DFT results

ReLiO$_4$ (P-1) by r2SCAN + SOC => spin splitting of the valence band 0.00 meV, valence-band spin-splitting coefficient α 0.00 eV Å, spin-orbit-induced spin splitting in the conduction band 0.00 meV, CB spin-splitting coefficient α 0.00 eV Å
C$_{10}$H$_5$BrF$_6$O$_3$S (P-1) by r2SCAN + SOC => spin splitting of the valence band 0.00 meV, valence-band spin-splitting coefficient α 0.00 eV Å, spin-orbit-induced spin splitting in the conduction band 0.00 meV, CB spin-splitting coefficient α 0.00 eV Å
BiS$_2$ (C2/m) by r2SCAN + SOC => spin splitting of the valence band 0.00 meV, valence-band spin-splitting coefficient α 0.00 eV Å, spin-orbit-induced spin splitting in the conduction band 0.00 meV, CB spin-splitting coefficient α 0.00 eV Å
IrCoNb$_2$Ge$_2$ (Pm) by r2SCAN + SOC => spin splitting of the valence band 0.00 meV, valence-band spin-splitting coefficient α 0.08 eV Å, spin-orbit-induced spin splitting in the conduction band 0.00 meV
V$_2$ZrCaO$_8$ (I-4m2) by r2SCAN + SOC => spin splitting of the valence band 0.00 meV, spin-orbit-induced spin splitting in the conduction band 0.00 meV
Pb$_2$CaRb$_3$F$_9$ (P-3m1) by r2SCAN + SOC => spin splitting of the valence band 0.00 meV, valence-band spin-splitting coefficient α 0.00 eV Å, spin-orbit-induced spin splitting in the conduction band 0.00 meV, CB spin-splitting coefficient α 0.00 eV Å
CdTlCsCl$_6$ (P312) by r2SCAN + SOC => spin splitting of the valence band 24 meV, spin-orbit-induced spin splitting in the conduction band 0.00 meV
C$_{16}$H$_{16}$O$_3$ (P-1) by r2SCAN + SOC => spin splitting of the valence band 0.00 meV, valence-band spin-splitting coefficient α 0.00 eV Å, spin-orbit-induced spin splitting in the conduction band 0.00 meV, CB spin-splitting coefficient α 0.00 eV Å
C$_{28}$H$_{24}$O$_4$ (P-1) by r2SCAN + SOC => spin splitting of the valence band 0.00 meV, valence-band spin-splitting coefficient α 0.00 eV Å, spin-orbit-induced spin splitting in the conduction band 0.00 meV, CB spin-splitting coefficient α 0.00 eV Å
ZrAg$_2$Cs$_2$S$_4$ (C222) by r2SCAN + SOC => spin splitting of the valence band 10 meV, valence-band spin-splitting coefficient α 0.08 eV Å, spin-orbit-induced spin splitting in the conduction band 0.00 meV, CB spin-splitting coefficient α 0.08 eV Å
LaSrSi$_4$N$_7$ (P6$_3$mc) by r2SCAN + SOC => spin splitting of the valence band 0.00 meV, spin-orbit-induced spin splitting in the conduction band 0.00 meV
Rb3InOS2 (C2/m) by r2SCAN + SOC => spin splitting of the valence band 0.00 meV, valence-band spin-splitting coefficient α 0.00 eV Å, spin-orbit-induced spin splitting in the conduction band 0.00 meV, CB spin-splitting coefficient α 0.00 eV Å
C$_{11}$H$_8$BrN$_3$O (P-1) by r2SCAN + SOC => spin splitting of the valence band 0.00 meV, valence-band spin-splitting coefficient α 0.00 eV Å, spin-orbit-induced spin splitting in the conduction band 0.00 meV, CB spin-splitting coefficient α 0.00 eV Å
C$_{12}$H$_{15}$Cl$_2$NO$_4$ (P-1) by r2SCAN + SOC => spin splitting of the valence band 0.00 meV, valence-band spin-splitting coefficient α 0.00 eV Å, spin-orbit-induced spin splitting in the conduction band 0.00 meV, CB spin-splitting coefficient α 0.00 eV Å
C$_8$H$_{13}$ClN$_4$O$_3$ (C2) by r2SCAN + SOC => spin splitting of the valence band 0.00 meV, spin-orbit-induced spin splitting in the conduction band 0.00 meV
Zr$_2$SrF$_{10}$ (C2/c) by r2SCAN + SOC => spin splitting of the valence band 0.00 meV, valence-band spin-splitting coefficient α 0.00 eV Å, spin-orbit-induced spin splitting in the conduction band 0.00 meV, CB spin-splitting coefficient α 0.00 eV Å
SrBi(BF4)F6 (P21/c) by r2SCAN + SOC => spin splitting of the valence band 0.00 meV, valence-band spin-splitting coefficient α 0.00 eV Å, spin-orbit-induced spin splitting in the conduction band 0.00 meV, CB spin-splitting coefficient α 0.00 eV Å
C$_6$H$_5$N$_3$O$_4$ (P-1) by r2SCAN + SOC => spin splitting of the valence band 0.00 meV, valence-band spin-splitting coefficient α 0.00 eV Å, spin-orbit-induced spin splitting in the conduction band 0.00 meV, CB spin-splitting coefficient α 0.00 eV Å
CdSeO$_3$ (P2$_1$/c) by r2SCAN + SOC => spin splitting of the valence band 0.00 meV, valence-band spin-splitting coefficient α 0.00 eV Å, spin-orbit-induced spin splitting in the conduction band 0.00 meV, CB spin-splitting coefficient α 0.00 eV Å
MgLiNaF$_4$ (Imma) by r2SCAN + SOC => spin splitting of the valence band 0.00 meV, valence-band spin-splitting coefficient α 0.00 eV Å, spin-orbit-induced spin splitting in the conduction band 0.00 meV, CB spin-splitting coefficient α 0.00 eV Å
InScAc$_2$O$_6$ (P2$_1$/c) by r2SCAN + SOC => spin splitting of the valence band 0.00 meV, valence-band spin-splitting coefficient α 0.00 eV Å, spin-orbit-induced spin splitting in the conduction band 0.00 meV, CB spin-splitting coefficient α 0.00 eV Å
Ca2Br3Cl (P-3m1) by r2SCAN + SOC => spin splitting of the valence band 0.00 meV, valence-band spin-splitting coefficient α 0.00 eV Å, spin-orbit-induced spin splitting in the conduction band 0.00 meV, CB spin-splitting coefficient α 0.00 eV Å
CdZnO2 (P-4m2) by r2SCAN + SOC => spin splitting of the valence band 0.00 meV, spin-orbit-induced spin splitting in the conduction band 0.00 meV, CB spin-splitting coefficient α 0.07 eV Å
YI$_2$Cl (C2/m) by r2SCAN + SOC => spin splitting of the valence band 0.00 meV, valence-band spin-splitting coefficient α 0.00 eV Å, spin-orbit-induced spin splitting in the conduction band 0.00 meV, CB spin-splitting coefficient α 0.00 eV Å
scheelite-type YAsO$_4$ by r2SCAN + SOC => spin splitting of the valence band 0.00 meV, valence-band spin-splitting coefficient α 0.00 eV Å, spin-orbit-induced spin splitting in the conduction band 0.00 meV, CB spin-splitting coefficient α 0.00 eV Å
ZnSb$_2$O$_6$ (P-31m) by r2SCAN + SOC => spin splitting of the valence band 0.00 meV, valence-band spin-splitting coefficient α 0.00 eV Å, spin-orbit-induced spin splitting in the conduction band 0.00 meV, CB spin-splitting coefficient α 0.00 eV Å
C$_{14}$H$_{11}$Cl$_2$N (P2$_1$) by r2SCAN + SOC => spin splitting of the valence band 0.00 meV, spin-orbit-induced spin splitting in the conduction band 0.00 meV
RhBa$_6$P$_2$Cl$_3$ (C2/m) by r2SCAN + SOC => spin splitting of the valence band 0.00 meV, valence-band spin-splitting coefficient α 0.00 eV Å, spin-orbit-induced spin splitting in the conduction band 0.00 meV, CB spin-splitting coefficient α 0.00 eV Å
Ag$_2$TlKBr$_6$ (R3) by r2SCAN + SOC => spin splitting of the valence band 31 meV, spin-orbit-induced spin splitting in the conduction band 0.00 meV, CB spin-splitting coefficient α 0.08 eV Å
BaSrCaWO6 (Cm) by r2SCAN + SOC => spin splitting of the valence band 0.00 meV, spin-orbit-induced spin splitting in the conduction band 0.00 meV, CB spin-splitting coefficient α 0.09 eV Å
ZrCs$_2$I$_4$Br$_2$ (C2/m) by r2SCAN + SOC => spin splitting of the valence band 0.00 meV, valence-band spin-splitting coefficient α 0.00 eV Å, spin-orbit-induced spin splitting in the conduction band 0.00 meV, CB spin-splitting coefficient α 0.00 eV Å
FrI2F (P4/mmm, #123) by r2SCAN + SOC => spin splitting of the valence band 0.00 meV, valence-band spin-splitting coefficient α 0.00 eV Å, spin-orbit-induced spin splitting in the conduction band 0.00 meV, CB spin-splitting coefficient α 0.00 eV Å